VCuSb (I4/mmm) / r2SCAN meta-GGA / magnitude of the Cu quadrupole coupling constant: 4.91 MHz / highest pure quadrupole resonance frequency of copper: 2.46 MHz / principal component of the electric field gradient at the antimony site: -11.7 ×10²¹ V/m² / Sb-site field-gradient asymmetry parameter: 0.00 / magnitude of the Sb quadrupole coupling constant: 154 MHz / highest pure quadrupole resonance frequency of antimony: 46.2 MHz
Cu3Ge5La2 (Ibam) / r2SCAN meta-GGA / absorption cross section per unit volume of a small sphere in water from 400 to 700 nm: 14 μm²/μm³ / absorption cross section per unit volume of a small sphere in water from 700 to 1350 nm: 4.3 μm²/μm³
TaRuBe (P-62m) / r2SCAN meta-GGA / orbital-resolved DOS at EF for Ta 5d (eV⁻¹ per Ta atom): 0.26 / orbital-resolved DOS at EF for Ru 4d (eV⁻¹ per Ru atom): 0.17
AsNiV (Pnma) / r2SCAN meta-GGA / average atomic basin volume of vanadium from Bader analysis: 10.7 Å^3 / average atomic basin volume of nickel from Bader analysis: 11.8 Å^3 / average atomic basin volume of arsenic from Bader analysis: 17.3 Å^3
As3Zr4 (I-43d) / r2SCAN meta-GGA / reflectance (λ = 450 nm): 39 % / reflectance (λ = 550 nm): 51 % / reflectance (λ = 633 nm): 55 % / reflectance (λ = 650 nm): 56 %
Co9LaMg2 (R-3m) / r2SCAN meta-GGA / logarithmic derivative of the magnetic moment with respect to volume: 0.61 / inverse volume compressibility: 117 GPa
Cu4FeGe2S8Zn (Amm2) / r2SCAN meta-GGA / principal component of the electric field gradient at the copper site: -1.54 ×10²¹ V/m² / Cu-site field-gradient asymmetry parameter: 0.09 / magnitude of the Cu quadrupole coupling constant: 8.18 MHz / highest pure quadrupole resonance frequency of copper: 4.10 MHz / principal component of the electric field gradient at the zinc site: 2.29 ×10²¹ V/m² / Zn-site field-gradient asymmetry parameter: 0.06
Ba3Ge2Mg (Ibam) / r2SCAN meta-GGA / E_f: -0.57 eV/atom
Ca12SrZn6 (Im-3) / r2SCAN meta-GGA / average volume per atom: 33.7 Å^3/atom
Tl2TiCl5 (Pmmm) / r2SCAN+U+rVV10 / separation of the two highest valence bands in the VBM spin channel: 1.21 eV
BiISe (P2_1/m) / r2SCAN+rVV10 shifted to the HSE06 gap / n(589 nm) at 16° from c: 3.30 / index of refraction at 14° to the a-axis for a wavelength of 589 nm: 3.61 / refractive index for 589 nm light polarised parallel to the b-axis: 3.66
CaCo2Ga3 (Cmcm) / r2SCAN meta-GGA / mean Bader charge on calcium atoms: 1.37 e / mean Bader charge on cobalt atoms: -0.35 e / mean Bader charge on gallium atoms: -0.23 e